DFT results

crystal & symmetry & case & method & remark & result \\
\hline
the reaction MoHCp(CO)3* → MoCp(CO)3* + H* on Mo(110) & - & - & RPBE//rev-vdW-DF2 & it probably has a faster way to split & forward activation barrier from the adsorbed reactant 0.01 eV; apparent activation barrier, referenced to the gas-phase reactant -2.88 eV \\
hydrogen-free a-SiOC containing 9 at.% carbon (Si$_{42}$C$_{10}$O$_{64}$ cell) & - & one HCl molecule, energetically preferred site in one glass model, centered 3.31 Å from the nearest atom of the unperturbed network, closest approach H–O at 2.15 Å & r2SCAN on r2SCAN+rVV10 geometries & not checked against measurements; the glass is a bond-switching model; for the intact gas, which may also react with the glass & incorporation energy E$_{inc}$ (free-gas reference, negative means bound) -0.23 eV \\
Si(100)-(2×1)-H phase with all dimers doubly occupied as H–Si–Si–H & - & band of the Si-H stretch of SiH bonded to three Si (2 modes per cell) at the reacting site before the step Si-H* + HfCp(NMe2)3 → Si-Hf(C5H5)(NMe2)2* + HNMe2, lateral cell size 1.2 nm² & DFT (PBEsol) & - & intensity-weighted average harmonic wavenumber 2095 cm-1 \\
underdense amorphous InGaZnO$_{4}$ of density 4.75 g/cm³ & - & O atom (bonded to 1 In and 3 Zn at 2.04 to 2.12 Å), defect-free, melt-quenched sample 4 & LAK on r2SCAN geometries & such values missed their lab check; a learned potential made the glass & ¹⁷O C_Q 2.35 MHz \\
gas-phase abstraction Pt(MeCp)(CH3)3 + OH → Pt(cyclo[C(CH2)CHCHCHCH])(CH3)3 + H2O & - & - & PW6B95-D3(BJ)//ωB97X-D3(BJ) & the same calculation in ωB97M-V missed its lab check on activation energies & enthalpy barrier at 298 K with respect to the free reactants on the doublet potential energy surface -14.9 kJ mol⁻¹ \\
an isolated pair of neutral Kr and Pb atoms & - & lowest electronic state found, relative to the separate atoms & scalar-relativistic CCSD(T) & not checked against measurements; lacks spin-orbit coupling, which matters here & interaction energy at a separation of 1.8 Å 13.78 eV; interaction energy at a separation of 2 Å 6.823 eV; interaction energy at a separation of 2.2 Å 3.321 eV; interaction energy at a separation of 2.4 Å 1.553 eV; interaction energy at a separation of 2.6 Å 0.673 eV; interaction energy at a separation of 2.8 Å 0.247 eV \\
CuAl$_{2}$ & I4/mcm & Al interstitial, most stable open-site configuration found, dumbbells excluded & RPBE + dilute-defect thermodynamics with r2SCAN vibrations & not checked against measurements & log10 of the equilibrium defect concentration per lattice site at 400 °C in the stoichiometric crystal -11.7; log₁₀ of the thermal-equilibrium defect concentration per lattice site at 400 °C for an 0.2 at.% Al excess -11.3; log₁₀ of the thermal-equilibrium defect concentration per lattice site at 400 °C for an 0.2 at.% Cu excess -12.1 \\
Al(CH$_{3}$CH(CH$_{2}$)CH$_{3}$)(CH$_{2}$CHCH$_{2}$) on the Al/Co-terminated CoAl(110) surface & - & - & rev-vdW-DF2 & - & closest Al(ads)–Co(surf) contact 2.27 Å; shortest bond from adsorbate Al to surface Al 2.80 Å; closest C(ads)–Co(surf) contact 2.05 Å; r$_{max}$(Al–C), adsorbate-internal bonds 2.40 Å; longest C-C bond length in the adsorbate 1.54 Å \\
SiH$_{3}$⁺ + OH⁻ channel in the electron-impact ion-pair dissociation of gas-phase SiH$_{3}$(OH) & - & - & ωB97M-V//ωB97X-D3(BJ) & not checked against measurements & minimum energy thermochemically required for the reaction at 0 K 11.52 eV \\
CH$_{3}$O(ads) on CoSi(100), mixed Co–Si termination & - & simulation cell of 1.17 nm² in the surface plane & optB88-vdW//rev-vdW-DF2 & not checked against measurements; the surface itself rearranges; lies above a mixture of thinner and denser layers in rev-vdW-DF2 & average formation energy per adsorbate at a coverage of 7.7 nm⁻², relative to gas-phase CH$_{4}$, H$_{2}$O and H$_{2}$ 0.30 eV \\
clean C54-TiSi$_{2}$(001) with adsorbed PCl$_{3}$ & - & molecularly adsorbed at 0.64 per nm² & optB88-vdW & not checked against measurements; the thin slab distorts; the surface is metastable, as it has a lower form; at best metastable, as a reacted form is lower in r2SCAN+rVV10 & electronic adsorption energy ΔE$_{ads}$, exothermic negative -1.39 eV \\
a-In–Ga–Zn–O with cation ratio In:Ga:Zn = 4:2:3 & - & In atom (bonded to 6 O; 3.04 Å from the defect) at interstitial H (charge +1; as a hydroxyl; nearest metals Zn at 2.3 Å, In at 2.4 Å, Ga at 2.5 Å, Zn at 2.7 Å and In at 3.0 Å) & LAK on r2SCAN geometries & such values missed their lab check, which had only other elements; a learned potential made the glass; includes a lasting rearrangement of the glass & indium-115 quadrupolar coupling C_Q -210 MHz \\